Computed values

The band of the wag of SiH2 bonded to C and Si (mixed with the rock of CH3 bonded to Si; Si-C stretch of CH3 bonded to Si; one mode per cell) at the reacting site after the step SiH3CH3(g) → SiH2CH3* + H* (at the two atoms of one dimer (bare Si and bare Si)) on clean Si(001)-2×1 (2.4 nm² cell) was studied in GGA-PBEsol (remark: not checked against measurements; the product may have lower forms), where its out-of-plane IR intensity per cell equals 12 km/mol. Within r2SCAN+rVV10, the band of the Si-O stretch of OH bonded to Si (mixed with the bend of OH bonded to Si; motion of the slab's own bonds; the lower in wavenumber of 2 such; one mode per cell) at the reacting site before the step O-MoCl4* + N2H4 → O-MoCl3(NHNH2)* + HCl (earlier: MoCl5 binds at O-H and loses Cl as HCl) on (101)-oriented alpha-cristobalite SiO2 with 4.9 Q3 Si-OH surface sites per nm² (simulation cell of 1.6 nm²) (remark: not checked against measurements) is found to have an out-of-plane IR intensity per cell of 18 km/mol. Within GGA-PBEsol, the band of the symmetric C-H stretch of CH3 bonded to Si (3 modes per cell) at the reacting site before the step SiMe3* → SiMe2* + Me* (earlier: SiMe3(NMe2) dissociates at its bond to NMe2) on bare iridium (111) substrate (simulation cell of 1.0 nm²) (remark: not checked against measurements) is found to have an out-of-plane IR intensity per cell of 7.1 km/mol. The band of the C-H stretch of CH3 bonded to N (the 4th highest in wavenumber of 6 such; 2 modes per cell) at the reacting site after the step Hf(NMe2)4 → Hf(NMe2)3* + NMe2* on bare AlN(10-10) surface (simulation cell of 0.9 nm²) was studied in rev-vdW-DF2 (remark: not checked against measurements; the product may have lower forms), where its out-of-plane IR intensity per cell equals 27 km/mol. Within GGA-PBEsol, the band of the up-and-down vibration of H bonded to three Ru (one mode per cell) at the reacting site before the step Cl* + H* → HCl (earlier: HCl dissociates at a bond to H) on bare ruthenium (0001) substrate (simulation cell of 1.0 nm²) (remark: not checked against measurements) is found to have an out-of-plane IR intensity per cell of 0.1 km/mol. Within GGA-PBEsol, the band of the symmetric Rh-N stretch of NH2 bonded to two Rh (2 modes per cell) at the reacting site after the step N2H4 → NH2* + NH2* (N2H4 dissociates at its N-N bond) on bare Rh(111) (1.0 nm² cell) (remark: not checked against measurements; the product may have lower forms) is found to have an out-of-plane IR intensity per cell of 0.2 km/mol. Within GGA-PBEsol, the band of the Si-N stretch of NH2 bonded to Si (2 modes per cell) at the reacting site before the step N-H* + SiMe3Cl → N-SiMe2Cl* + CH4 on (0001) surface of β-Si3N4 bearing 6.0 NH2 and 6.0 NH per square nanometer (simulation cell of 1.5 nm²) (remark: not checked against measurements) is found to have an out-of-plane IR intensity per cell of 19 km/mol. Within r2SCAN+rVV10, the band of the antisymmetric deformation of CH3 bonded to three Mo (mixed with the umbrella of CH3 bonded to three Mo; the lower in wavenumber of 2 such; one mode per cell) at the reacting site after the step GaMe3 → GaMe2* + Me* on bare Mo(110) (1.1 nm² cell) (remark: not checked against measurements; the product may have lower forms) is found to have an out-of-plane IR intensity per cell of 3.7 km/mol. The band of the bend of GeH bonded to Ge and two Si (2 modes per cell) at the reacting site after the step O-H* + Hf(NMe2)4 → O-Hf(NMe2)3* + HNMe2 on Si0.5Ge0.5(100), with OH on each dimer's Si and H on its Ge, on alternate sides of the row (simulation cell of 1.2 nm²) was studied in GGA-PBEsol (remark: not checked against measurements; one random arrangement of the alloy; the product may have lower forms), where its out-of-plane IR intensity per cell equals 0.3 km/mol. The band of the Al-F stretch of F bonded to Al and Mo (mixed with the Mo-F stretch of F bonded to Mo; the higher in wavenumber of 2 such; one mode per cell) at the reacting site after the step MoF6 → MoF5* + F* on bare aluminum (111) substrate (simulation cell of 1.1 nm²) was studied in r2SCAN+rVV10 (remark: not checked against measurements; the product may have lower forms), where its out-of-plane IR intensity per cell equals 2.2 km/mol. The band of the bend of OH bonded to two Hf (mixed with the rock of CH3 bonded to Si; the lower in wavenumber of 2 such; 2 modes per cell) at the reacting site after the step O-H* + SiMe3(NMe2) → O-SiMe3* + HNMe2 on amorphous HfO2 with 6.7 OH per nm² (1.2 nm² cell) was studied in GGA-PBEsol (remark: not checked against measurements; one small patch, and a learned potential made the glass; the product may have lower forms; rough, from few k-points), where its IIR per cell (in-plane, x + y) equals 120 km/mol. The band of the O-H stretch of hydrogen-bonded OH bonded to two Al (2 modes per cell) at the reacting site before the step O-H* + RuCp2 → O-Ru(C5H5)* + CpH on hydroxylated α-Al2O3(0001) surface with 15.3 bridging OH groups per nm² (simulation cell of 1.4 nm²) was studied in rev-vdW-DF2 (remark: not checked against measurements), where its out-of-plane IR intensity per cell equals 0.4 km/mol. The band of the Ga-O stretch of OH bonded to Ga (the higher in wavenumber of 2 such; one mode per cell) at the reacting site before the step O-H* + O-AlCl2* → (O)2AlCl* + HCl (earlier: AlCl3 monomer binds at O-H and loses Cl as HCl) on amorphous InGaZnO4 slab bearing 6.9 OH per square nanometer of surface (simulation cell of 1.2 nm²) was studied in rev-vdW-DF2 (remark: not checked against measurements; one small patch, and a learned potential made the glass; other bonds also changed, which the equation doesn't show), where its out-of-plane IR intensity per cell equals 11 km/mol. The band of the symmetric N-C stretch of CH3 bonded to N (3 modes per cell) at the reacting site after the step O-H* + Hf(NMe2)4 → O-Hf(NMe2)3* + HNMe2 on hydroxylated MgO(111), with 13.1 bridging OH per nm² (0.9 nm² cell) was studied in rev-vdW-DF2 (remark: not checked against measurements; the product may have lower forms), where its out-of-plane IR intensity per cell equals 26 km/mol.